- α-quartz SiO2(10-10) with 7.6 vicinal silanols per nm², etch step (*O)3Si(OH) + HCl(g) → (*O)3SiCl + H2O(g) (HCl replacing OH), supercell cross-section 1.31 nm²: HSE06-D3(BJ)//r2SCAN+rVV10 (remark: r2SCAN+rVV10 missed its lab check on barriers) barrier height ΔE‡ above the adsorbed pre-reaction complex 1.41 eV, TS energy relative to isolated reactants 1.00 eV, reverse barrier from the adsorbed products 1.08 eV
- Si(100)-(2×1), with one H on each dimer atom, band of the antisymmetric deformation of CH3 bonded to N (8 modes per cell) at the reacting site after the step Si-H* + HfCp(NMe2)3 → Si-Hf(C5H5)(NMe2)2* + HNMe2, 1.2 nm² cell: rev-vdW-DF2 (remark: the product may have lower forms) mean harmonic wavenumber weighted by IR intensity 1429 cm-1
- thermally activated molybdenum ALD on (110)-oriented Mo with (η5-C5H5)Mo(CO)3H in the first half-cycle and O₃ in the second, doses: 10 Pa for 2 s then 100 Pa for 10 s, with 5 s purges: a mean-field microkinetic model on optB88-vdW//rev-vdW-DF2 (worse than guessing on published processes) (remark: this model missed its lab check; the model has no sink for the precursor's carbon, so any that stays limits growth; saturation is unsure, as dense layers rebuild the surface; self-limited growth, with solid MoO2 favoured) net growth per cycle of molybdenum at a deposition temperature of 300 °C 5.6 atoms/nm²
- non-crystalline Al₂O₃ layer over a non-crystalline In₃GaZn₂O₈ underlayer, Zn atom (bonded to 5 O at 1.95 to 2.22 Å; 2.0 Å into the amorphous In3GaZn2O8 from the interface) in a stack: HSE06 (remark: one small model of the interface) ground-state Zn partial charge from intrinsic atomic orbitals 1.52 e
- gaseous HN3⁻, doublet, anion of: hydrazoic acid: ωB97X-D3(BJ) (remark: the ion is at best metastable) minimum N-N bond length 1.193 Å, N-N bond length (max.) 1.341 Å, internuclear distance of the N–H bond 1.021 Å
- intermediate that forms when the F⁻ ion cleaves the In–O bond of an aqueous In(OH)F(H₂O)-OIn(OH)₂(H₂O) cluster representing In₂O₃, 3 further explicit waters, etchant at 1 mol/L, a path on which the metal first binds the new group; at this point: with the bond whole and a new group other than water on the metal: B3LYP-D4/C-PCM distance between the central In and the leaving O 2.187 Å
- substitutional Sb on one Si site 3.0 Å below the Si-terminated NiSi₂(111) surface: rev-vdW-DF2 (remark: this method missed its lab check on pure metals) energy change on replacing one silicon atom with antimony drawn from gaseous SbH₃ less 3/2 H₂, the removed atom going to solid silicon 0.27 eV, solute segregation energy (zero at the corresponding site 4.6 Å deep, negative where this site is more stable) -0.02 eV
- dissociation of an isolated RhF(CO)₃ molecule into Rh(CO)₃ and F⁻ upon capture of a free electron: CCSD(T)//ωB97X-D3(BJ) (remark: not checked against measurements) minimum energy thermochemically required for the reaction at 0 K 1.02 eV
- wurtzite GaN (P63mc), Y on Ga's site, charge 0: r2SCAN q_Bader(N) averaged over 4 atoms 2.2 Å from the defect center -1.69 e, net atomic charge from Bader analysis for one N atom 3.1 Å from the center of the defect -1.63 e, q_Bader(Ga) averaged over 3 atoms 3.2 Å from the defect center 1.61 e, q_Bader(Ga) averaged over 7 atoms 3.3 Å from the defect center 1.61 e, q_Bader(N) averaged over 2 atoms 3.7 Å from the defect center -1.62 e, net atomic charge from Bader analysis for one Ga atom 5.1 Å from the center of the defect 1.61 e
- In-Zn-O in the amorphous phase (In:Zn at. ratio 1:3), O atom (bonded to 1 In and 3 Zn; 3.11 Å from the defect) at an O vacancy holding one H (charge +1; as H on metal; the missing O was bonded to 1 In and 3 Zn; nearest metals Zn at 1.9 Å, Zn at 2.0 Å, In at 2.3 Å, Zn at 2.4 Å and Zn at 3.1 Å): r2SCAN (remark: such values missed their lab check; a learned potential made the glass) ¹⁷O quadrupolar coupling constant C_Q -1.89 MHz, EFG tensor asymmetry 0.85
- ordered PbZr₀.₅Ti₀.₅O₃ (R3m), copper substituting for lead, site 3a, first coordination shell 9 × O, average site–O distance 2.77 Å: r2SCAN with HSE06 band edges (remark: a charge may not be stable; less sure for a partly filled d or f shell; the host's gap is unsure; this method missed its lab check) ε(0/-) − E_v 2.16 eV, E_c − ε(0/-) 1.72 eV
- gas-phase F-loss channel [AlF₂Cl]⁺ → [AlFCl]⁺ + F: ωB97M-V//ωB97X-D3(BJ) (remark: not checked against measurements) 0 K dissociation energy 2.54 eV
- HF-mediated hydrolytic cleavage of the Si–Si bond of the silicon model cluster SiH₂(SiH₃)-SiH₃ in water, 3 additional explicit water molecules, 1 M etchant, direct pathway without adduct formation: ωB97M-V/SMD//B3LYP-D4 (remark: this method missed its lab check) Gibbs free energy of the reactant complex relative to the separated reactants at 25 °C 29.8 kJ/mol, transition-state free energy relative to infinitely separated reactants at 25 °C (Si–O bond forms as Si–Si bond breaks, with 4 H transfers) 139.7 kJ/mol, Gibbs energy ΔG of the post-reactive complex relative to the reactants at infinite separation (25 °C) -37.6 kJ/mol
- β-Si₃N₄ (0001) with surface densities of 6.0 nm⁻² for NH₂ and 6.0 nm⁻² for NH, surface N atom (bonded to 2 Si, and to Al of the adsorbate; 1.5 Å below the adsorbate-free surface's top heavy atom) beside the adsorbed product of the step N-H* + AlCl3 → N-AlCl2* + HCl, adsorption density 0.67 nm⁻²: r2SCAN ΔSCF on r2SCAN+rVV10 geometries (remark: its lab check passed, but had no case like this; the product may have lower forms) N 1s binding energy (referenced to the vacuum level of the adsorbate-free surface, calibrated to one measured line) 400.05 eV, N 1s relative binding energy (substrate line set to zero) -0.37 eV, N 1s XPS shift due to initial-state effects, measured from the substrate's own peak -0.45 eV, core-hole screening contribution to the N 1s BE shift relative to the substrate signal 0.08 eV
- 5-cation-layer free-standing (111) slab of cubic P-43m HfO₂, at -3% biaxial strain, bare, held to its symmetry: r2SCAN+rVV10 (remark: not checked against measurements; keeps its phase only while its symmetry is held) interlayer spacing between cation layers 1 and 2 (numbered from the positively polarized surface) 3.059 Å, interlayer spacing between cation layers 2 and 3 (numbered from the positively polarized surface) 3.063 Å, interlayer spacing between cation layers 3 and 4 (numbered from the positively polarized surface) 3.056 Å, interlayer spacing between cation layers 4 and 5 (numbered from the positively polarized surface) 2.990 Å
- the reaction AlH3Cl* → AlH2Cl* + H* on Al-terminated RuAl(100): rev-vdW-DF2 (remark: this method missed its lab check) forward activation barrier from the adsorbed reactant 0.99 eV
- single Sb atom on freestanding h-BN monolayer with a 21.8° tilt grain boundary of pentagon-heptagon (5-7) pairs containing B-B bonds, adsorbed from below: r2SCAN+rVV10 net Bader charge of Sb 0.10 e, Hirshfeld magnetic moment of Sb 0.86 Bohr magnetons, net spin moment 1 Bohr magnetons, distance of closest approach between Sb and B atoms 2.27 Å
- near-interface W_Ga plus H in an a-Al₂O₃/a-InGa₃Zn₂O₈ stack, depth in a-InGa₃Zn₂O₈ = 6.3 Å, relative to interface 1: HSE06 (remark: one site in one model; this method missed its lab check) isotropic part of the 183W hyperfine tensor at the atom with the largest spin, charge state +3 -169.3 MHz
- zb-AlN:Mg,Ta with Mg on 16.7% and Ta on 8.33% of cation sites, stress-free, Al₃₆Mg₈Ta₄N₄₈ SQS supercell, one configuration: PBEsol (remark: not checked against measurements) relative energy with respect to the wurtzite phase 112.0 meV per formula unit
- Rh (Fm-3m), W on Rh's site at the 1/2⟨110⟩ edge dislocation, Burgers vector 1/2⟨110⟩, line along ⟨112⟩, glide plane (111), one defect per 9.3 Å of line: PBEsol (remark: the same calculation in r2SCAN missed its lab check in other metals) defect–dislocation binding energy, positive for attraction 0.31 eV
- the aqueous equilibrium [MoO3(OH)]⁻ + C2H2O4 ⇌ [MoO2(C2O4)(OH)(H2O)]⁻, ligand, in any protonation state: oxalate: r2SCAN-D4/SMD//B3LYP-D4 with 12 explicit outer waters (remark: not checked against measurements, and ωB97M-V/SMD's mean absolute error on binding constants is 1.8 log units) log10(K_eq) at T = 25 °C 4.7
- a-InGaZnO₄, O atom (neighbours Ga at 1.85 Å (which has 4 O), In at 2.05 Å (5 O), Zn at 2.09 Å (5 O); 2.68 Å from the defect) at an O vacancy (charge +2; the missing O was bonded to 1 In, 1 Ga and 1 Zn; nearest metals Ga at 2.3 Å, In at 2.5 Å, Zn at 2.7 Å, Ga at 2.7 Å and Ga at 3.2 Å): HSE06 ΔSCF on r2SCAN geometries (remark: not checked against measurements; a learned potential made the glass; without the cell's charged background, about 0.2 eV higher per unit of positive charge) O 1s core-level shift (CLS) from the mean O binding energy in the pristine film 0.22 eV
- near-interface O vacancy at Al₂O₃ on cation-terminated In₀.₅Ga₀.₅As(001), 0.1 Å into the In0.5Ga0.5As from interface 1, the upper cation-terminated (001) face of In0.5Ga0.5As against Al2O3, total charge 0, reaction: the O vacancy + H2 → 2 H on its cations: r2SCAN+rVV10 (remark: one path at one site in one model; an end point may not be fully relaxed; not checked against measurements) activation barrier in the forward direction 1.98 eV
- aqueous-phase ligand substitution [TeCl₄(H₂O)₂] + Cl⁻ → [TeCl₅]⁻ + 2 H₂O: DLPNO-CCSD(T)/CBS//B3LYP-D4 plus ωB97M-V/SMD solvation with no outer waters (remark: the same calculation in ωB97M-V/SMD missed its lab check; the method's mean absolute error on like measurements is 9.5 log units) log₁₀ K_bind (25 °C) 13.5
- the aqueous cleavage of the Hf-O bond of Hf(OH)3-OHf(OH)3 (a cluster model of HfO2) by HO2⁻ (keeping its O-O bond), 3 further explicit waters, etchant at 1 mol/L, a path on which the metal first binds the new group: PBE0-D3(BJ)/SMD//B3LYP-D4 (remark: this method missed its lab check; includes the metal's uptake of water; the metal may hold too few waters; forms with a further bridge, which can be much lower, were left out) Gibbs free energy of the reactant complex relative to the separated reactants at 25 °C -86.6 kJ/mol, free energy of intermediate 1 (bond not yet cleaved, new ligand other than water bound to the metal) at 25 °C with respect to the separated reactants -117.5 kJ/mol, Gibbs energy of the 2nd intermediate with respect to the infinitely separated reactants at 25 °C (bond retained, new group other than water coordinated to the metal) -117.7 kJ/mol, free energy at 25 °C of the third activated complex (cleavage of the Hf-O bond) with the separated reactants taken as zero -62.9 kJ/mol, Gibbs energy ΔG of the post-reactive complex relative to the reactants at infinite separation (25 °C) -75.8 kJ/mol
- a-In₂O₃, O atom (neighbours In at 2.01 Å (which has 5 O), In at 2.06 Å (5 O), In at 2.12 Å (6 O); 2.94 Å from the defect) at an O vacancy (charge +2; the missing O was bonded to 4 In; nearest metals In at 2.5 Å, In at 2.6 Å, In at 2.6 Å, In at 2.8 Å and In at 3.3 Å), 1 eV smearing, energy calibration from the experimental ZnO peak position: LAK with a full core hole on r2SCAN geometries (remark: such values missed their lab check; a learned potential made the glass) leading-edge position of the O K-edge XAS at σ_abs = 0.25 Mb 531.32 eV, centroid energy of the O K-edge absorption spectrum between 528 and 548 eV 538.44 eV, 1st peak energy in O K-XANES (of 4 peaks) 533.6 eV, energy position of oxygen K-edge XANES peak 2 of 4 537.3 eV, E_peak (O K-edge absorption, peak 3 of 4) 539.9 eV, O K-edge XAS peak position (4th of 4 peaks) 547.4 eV
- free pair of neutral technetium and indium atoms, lowest-lying state found, unrestricted orbitals: scalar-relativistic LDA (remark: unlike r2SCAN's) N_α − N_β at R = 1.5 Å 0.00
- amorphous multicomponent oxide with In, Ga and Zn cations in a mole ratio of 1:3:2, Zn atom (neighbours O at 2.02, 2.08, 2.19 and 2.40 Å; H at 1.58 Å; nearest metal Zn at 2.81 Å; 1.58 Å from the defect) at interstitial H (charge -1; as H on metal; nearest metals Zn at 1.6 Å, Ga at 2.2 Å, Zn at 2.7 Å, Ga at 2.9 Å and In at 3.0 Å): r2SCAN (remark: not checked against measurements; a learned potential made the glass; usually not the lowest form at this charge; without the cell's charged background, about 0.2 eV higher per unit of positive charge; with the core hole its sign may differ) Zn 1s XPS binding energy shift (initial-state approximation) referenced to the mean of all Zn sites in the defect-free film 0.15 eV, defect-induced initial-state shift in the Zn 1s binding energy of the same atom -0.09 eV
- solid HfF₄ (C2/c), etch reaction HfF4(s) + 4 HCOOH(g) → Hf(HCOO)4(g) + 4 HF(g): rev-vdW-DF2//r2SCAN+rVV10 (remark: only r2SCAN+rVV10 has a lab check's verdict) overall ΔE per removed atom 2.89 eV
- the aqueous cleavage of the Si-N bond of Si(NH2)2-NH in the ring Si(NH2)2NH(SiH2NH) (a cluster model of silicon nitride) by OH⁻, 3 further explicit waters, etchant at 1 mol/L, associative path: PBE0-D3(BJ)/SMD//B3LYP-D4 (remark: this method missed its lab check) Gibbs free energy of the reactant complex relative to the separated reactants at 25 °C 26.2 kJ/mol, activation free energy ΔG‡ from the isolated reactants to TS1 at 25 °C (H transfer with formation of the Si-O bond) 57.2 kJ/mol, free energy of the adduct intermediate relative to the isolated reactants at 25 °C 10.0 kJ/mol, ΔG_TS2 (Si-N breaking + H transfer, T = 25 °C, relative to the free reactants) 12.4 kJ/mol, Gibbs energy ΔG of the post-reactive complex relative to the reactants at infinite separation (25 °C) -83.0 kJ/mol
- AlSb (F-43m), zirconium substituting for aluminum: DD-RSH-CAM (remark: a charge may not be stable; this method missed its lab check) minimum stable charge state -2 e
- Al₃Os₂ (I4/mmm), Al-rich by 0.2 at.%: RPBE + transition-state theory with r2SCAN vibrations (remark: the same calculation in r2SCAN missed its lab check on diffusion in compounds; a lower path may exist; uses lower magnetic states in which it wasn't relaxed) Arrhenius activation energy of the basal-plane mass-transport diffusion coefficient of complete formula units (not a tracer coefficient) at 300 °C 3.34 eV, lg(D_⊥c/(cm²/s)) for net, non-tracer transport of complete formula units, T = 100 °C -46.5, lg(D_⊥c/(cm²/s)) for net, non-tracer transport of complete formula units, T = 300 °C -31.6, lg(D_⊥c/(cm²/s)) for net, non-tracer transport of complete formula units, T = 400 °C -27.1